Computed values

At the DFT-r2SCAN level, Al₃Sc (L12, Cu3Au structure type), Σ5 (210)[001] symmetric tilt GB, Ru on Al site (one solute per 1.12 nm² of GB, occupying the Al site that is most compressed) (remark: not checked against measurements) shows a solute binding energy relative to a substitutional site in bulk Al₃Sc, negative if bound of -0.30 eV.